Simulation summary

At the r²SCAN on HSE06 geometries level, C on O's site next to Zr on Hf's site in monoclinic HfO2 [P21/c] (charge -1, spin 1/2, on the O site with 4 Hf at a mean 2.20 Å, about C1 symmetry, nucleus: O with 4 Hf at 2.13 to 2.28 Å, 2.66 Å from the atom with the most spin) (remark: this charge is never the stable one) shows an electric quadrupole interaction constant eQV_zz/h of O-17 of -0.78 MHz and a local spin population from Voronoi analysis of 0.028 electrons.
At the r²SCAN+rVV10 level, a wurtzite Zn0.67Mg0.33O(0001) capacitor with W-terminated WN(0001) electrodes under short-circuit boundary conditions (8 cation planes thick, ordered alloy with zigzag chains of the rarer cation, NiAs-type WN strained to fit the film, single domain, planes counted from the interface that the polarization points away from) (remark: not checked against measurements; an interface reacted) shows a Fermi-level density of states of cation layer 7 of 0.018 per eV per cation and a Fermi-level density of states of cation layer 8 of 0.058 per eV per cation.
According to r2SCAN, the screw-oriented perfect dislocation in GaAs [#216] (Burgers vector 1/2⟨110⟩, line along ⟨110⟩, core structure: shuffle set, in the middle of a six-membered ring, dipole array with cores 20 Å apart) (remark: not checked against measurements) has a d_min(Ga-As) at the core of 2.38 Å and a largest Ga–As bond distance in the core region of 2.71 Å.
At the LDA + Landauer transport level, Ni substituting for Al at the Σ3 (111)[1-10] symmetric tilt grain boundary in CsCl-type RuAl (3.24 solute atoms per nm²) (remark: the same calculation in r2SCAN missed its lab check on pure metals' clean boundaries; may not be converged; its magnetic state is unsure) shows a spin-up specific resistance of 3.72 fΩ m² and a spin-down specific resistance of 3.72 fΩ m².
At the RPBE//r²SCAN+rVV10 level, the removal of one surface atom as SiI(g) on Si(110), H-capped at every top Si atom, with I in place of 2.4 H per nm² (surface area of 1.25 nm² per cell) (remark: not checked against measurements; an upper bound) shows a ΔE_removal at the most favorable site found, with any ligands drawn from the surface of 4.38 eV.
At the r2SCAN level, a freestanding 1.1-nm-thick (100)-oriented thin film of CuAl2 [#140] (11-layer slab, Al-terminated on both sides, outermost Al–Al interlayer spacing 1.09 Å before relaxation, ordered Cl adlayer on the top surface at 3.5 atoms/nm²) (remark: this method missed its lab check on elements' work functions; partly reconstructed from the ideal cut) shows an average work function of the top and bottom surfaces of 4.88 eV.
According to HSE06 on r²SCAN geometries, an O atom (bonded to 1 In, 1 Ga and 1 Zn; 3.52 Å from the defect) at an O vacancy holding one H (charge +1; as H on metal; the missing O was bonded to 3 In; nearest metals In at 2.0 Å, In at 2.5 Å, In at 3.2 Å, In at 3.3 Å and Ga at 3.5 Å) in amorphous phase of In-Ga-Zn-O with 3:2:1 cation stoichiometry (remark: such values missed their lab check; a learned potential made the glass) has an oxygen-17 quadrupolar coupling C_Q of 5.09 MHz.
According to rev-vdW-DF2, an ordered monolayer of the carboxylic acid C5H10O2 (R-COOH → RCOO* + ½ H2, R = butyl) on bare Re(0001) (4.36 molecules per nm², 2 per cell) (remark: this kind of calculation missed its lab check) has a molecular layer thickness, taken as the vertical distance from the uncoated surface's top atom to the layer's top atom, H not counted of 6.2 Å.
At the ωB97M-V/C-PCM//B3LYP-D4 level, the aqueous Si-Si bond oxidation reaction Si(SiH3)(OH)2-SiH3 + H2O2 (cluster model of silicon) (1 M etchant, +6 explicit H2O, multi-step oxidation) (remark: this method missed its lab check) shows a Gibbs energy of activation at 25 °C taken as the largest increase from the reactants or any preceding minimum of 91.5 kJ/mol and a lg(k/s⁻¹) per bond from Eyring theory at 25 °C and c(etchant) = 1 mol/L of -3.2.
According to r²SCAN+rVV10, the band of the antisymmetric N-H stretch of weakly hydrogen-bonded NH2 bonded to Si (one mode per cell) at the reacting site after the step N-H* + Hf(NMe2)4 → N-Hf(NMe2)3* + HNMe2 on (0001) face of beta-Si3N4 carrying 6.0 NH2 sites and 6.0 NH sites per nm² (in-plane cell area of 1.5 nm²) (remark: the product may have lower forms) has an average interatomic distance in the bonds that stretch of 1.011 Å, a bond-parallel Cartesian force constant k∥ between the two bonded atoms of 41.9 eV/Å² and a length of the H···N hydrogen bond of 2.34 Å.
According to LAK on r²SCAN geometries, a Ga atom (bonded to 4 O; 3.96 Å from the defect) at an O vacancy holding two H (charge +2; as one H on metal and a hydroxyl; the missing O was bonded to 2 Ga and 1 Zn; nearest metals Ga at 1.8 Å, Ga at 2.1 Å, Zn at 2.5 Å, Ga at 2.9 Å and Ga at 3.1 Å) in Ga-Zn-O in the amorphous phase (Ga:Zn at. ratio 5:1) (remark: such values missed their lab check; a learned potential made the glass) has a nuclear quadrupole coupling constant C_Q of ⁷¹Ga of 10.3 MHz.
According to HSE06 on r²SCAN geometries, a hydroxyl's O at interstitial H (charge -1; with two electrons trapped on metals) in In-Zn-O in the amorphous phase (In:Zn at. ratio 2:1) (remark: such values missed their lab check; a learned potential made the glass; most sites may ionize in a larger cell; some sites aren't minima in HSE06; most sites include a lasting rearrangement of the glass; most sites are probably less stable than at charge +1) has a mean magnitude of the nuclear quadrupole coupling constant C_Q of ¹⁷O over the 6 sites bonded to 3 In of 4.99 MHz, an average absolute ¹⁷O quadrupole coupling constant C_Q for the 3 sites where O is bonded to 1 In and 1 Zn of 4.75 MHz and an average absolute ¹⁷O quadrupole coupling constant C_Q for the 9 sites where O is bonded to 1 In and 2 Zn of 5.79 MHz.
At the HISS level, a vacancy–Fe defect pair (V_Ga–Fe_Ga) in wurtzite GaN [#186] (overall spin moment 5 μB when the defect charge is -1, 6 μB when it is -2) (remark: may be a broken-symmetry spin state; the spin is unsure; such values missed their lab check) shows a photon energy of vertical emission on electron capture at charge -1, if radiative of 1.30 eV, a vertical photoionization energy for electron emission from charge state -2 of 2.44 eV, a vertical emission energy for radiative hole capture at charge state -2 of 1.62 eV and a vertical excitation energy from the VBM to the defect level, initial charge state -1 of 2.76 eV.
At the r²SCAN+rVV10 level, the etch step ClF3(g) → ClF2 (on 1 O) + F (on 1 Zr) (ClF3 breaking its Cl-F bond) on bare monoclinic ZrO2(-111) slab (simulation cell of 1.33 nm²) (remark: other bonds change too) shows a zero-point correction to the activation barrier (from the start of the path) of 0.00 eV and a zero-point vibrational energy (ZPVE) contribution to the transition state energy relative to isolated reactants of 0.01 eV.
At the r²SCAN+rVV10 level, the band of the C-C stretch of CH bonded to two C and Co (mixed with the bend of CH bonded to two C and Co; the higher in wavenumber of 2 such; 2 modes per cell) at the reacting site after the step CoCp(CO)2 → Co(C5H5)(CO)* + CO* on adsorbate-free Ir(111) (in-plane cell area of 1.0 nm²) (remark: such values missed their lab check in r2SCAN+rVV10; the product may have lower forms) shows a lowest harmonic frequency in the band of 1369 cm-1 and a harmonic wavenumber of the highest mode in the band of 1375 cm-1.
According to PBEsol, diffusion of the pair of substitutional Al and a vacancy on Si sites along the (211) twin boundary in C11b WSi2 (remark: not checked against measurements) has a segregation energy relative to the same defect in bulk WSi2 (negative = favourable) of -1.04 eV.
According to PBEsol ΔSCF on r²SCAN+rVV10 geometries, a C atom (in CHO2; bonded to H and 2 O) of reacted HCOOH (split into CHO2 (on Y) and H (on O)) on hydroxylated bixbyite Y2O3(111) surface with 3.1 bridging OH groups per nm² (areal coverage of 0.52 per square nanometer) (remark: its lab check passed, but had no case like this; other products may be lower; less sure, as electrons probably drifted into a level that the hole pulls down) has a BE(C 1s) relative to E_vac of the surface prior to adsorption (single-line experimental calibration) of 292.49 eV.
According to r2SCAN, an O atom (bonded to 3 In; 2.57 Å from the defect) at an O vacancy (charge +2; the missing O was bonded to 1 In and 2 Ga; nearest metals Ga at 1.9 Å, In at 2.0 Å, Ga at 2.2 Å, In at 2.9 Å and Ga at 3.6 Å) in amorphous phase of In-Ga-Zn-O with 2:3:1 cation stoichiometry (remark: such values missed their lab check; a learned potential made the glass; includes a lasting rearrangement of the glass) has an oxygen-17 quadrupolar coupling C_Q of 6.64 MHz and a quadrupolar asymmetry of 0.59.
According to binary-encounter-Bethe (BEB) theory on G0W0 levels//ωB97X-D3(BJ), gaseous Ti(iPr)(OMe)3 (name: isopropyltrimethoxotitanium) (remark: not checked against measurements) has a total electron-impact ionization cross section Q_ion(10 eV) of 0.247 Å², a total electron-impact ionization cross section Q_ion(12 eV) of 1.22 Å², a total electron-impact ionization cross section Q_ion(15 eV) of 3.84 Å², a total electron-impact ionization cross section Q_ion(20 eV) of 9.98 Å², a total electron-impact ionization cross section Q_ion(30 eV) of 18.8 Å² and a total electron-impact ionization cross section Q_ion(50 eV) of 26.3 Å².
At the r2SCAN level, a Zn atom (with a share of the trapped electrons; neighbours O at 2.04, 2.07 and 2.11 Å; nearest metal Zn at 2.67 Å; 1.57 Å from the defect) at an O vacancy with one H 3.4 Å away (charge -1; as H on metal; the missing O was bonded to 1 Ga and 2 Zn; the metals nearest to the vacant site are Zn at 1.6 Å, Zn at 1.7 Å, Zn at 2.1 Å, Zn at 2.2 Å and Zn at 3.3 Å) in amorphous In-Ga-Zn oxide (In:Ga:Zn = 1:1:4) (remark: not checked against measurements; a learned potential made the glass; it may ionize in a larger cell; metals trap two of the electrons, and in HSE06 such forms are almost never as stable as charge +1; includes a lasting rearrangement of the glass; without the cell's charged background, about 0.2 eV higher per unit of positive charge; with the core hole its sign may differ) shows a Zn 1s XPS binding energy shift (initial-state approximation) referenced to the mean of all Zn sites in the defect-free film of 0.64 eV and an initial-state ΔBE(Zn 1s) vs. the same atom without the defect of 0.82 eV.
At the HSE06 ΔSCF on r²SCAN+rVV10 geometries level, a Si atom (in Cl3Si; bonded to 3 Cl, and to O of the surface) of the adsorbed product of the step Si2Cl6 → SiCl3* + SiCl3* (SiCl3 = trichlorosilyl) on pristine (10-10)-oriented slab of wurtzite-phase ZnO (areal coverage of 0.75 per square nanometer) (remark: not checked against measurements; the product may have lower forms) shows a Si 2p3/2 binding energy shift relative to Si bonded to 3 Cl and Si in gas-phase Si2Cl6 of -0.53 eV.
According to r²SCAN+rVV10, an unsupported 6-cation-layer HfO2 (001) slab cleaved from the monoclinic P21/c phase (2×1 cell, bare faces, 2 scandium in place of hafnium and 1 oxygen vacancy per 53 Å² cell, dopants in the first cation layer from the surface) (remark: not checked against measurements; the k-mesh can miss a band edge) has a vacuum level on the side nearer the dopants minus the valence band edge energy of 7.15 eV, an ionization energy at the surface far from the dopants of 7.40 eV, a depth of the conduction band minimum below the vacuum level of the face near the dopants of 2.97 eV, a depth of the conduction band minimum below the vacuum level of the far face of 3.22 eV and a calculated VBM–CBM gap (counting any surface states) of 4.18 eV.
At the HSE06 on r²SCAN+rVV10 geometries level, Be-Zr co-doped h-BN-like GaN (16.7% Be, 16.7% Zr of cation sites), constrained to be planar (0 GPa, Ga32Be8Zr8N48 quasirandom supercell, single configuration) (remark: not checked against measurements) shows a highest occupied level relative to that of the wurtzite phase, aligned at the anions of 0.92 eV and a conduction band edge position relative to the wurtzite conduction band edge, aligned at the anions of -0.11 eV.
According to ωB97M-V//ωB97X-D3(BJ), the gas-phase ligand exchange GeH(CH2CH3)3 + Zn(C2H5)2 → Ge(CH2CH3)4 + ZnH(C2H5) has an Eckart tunneling coefficient of the highest-lying transition state at 100 °C of 1, an Eckart tunneling coefficient of the highest-lying transition state at 200 °C of 1, an Eckart tunneling coefficient of the highest-lying transition state at 300 °C of 1 and an Eckart tunneling coefficient of the highest-lying transition state at 400 °C of 1.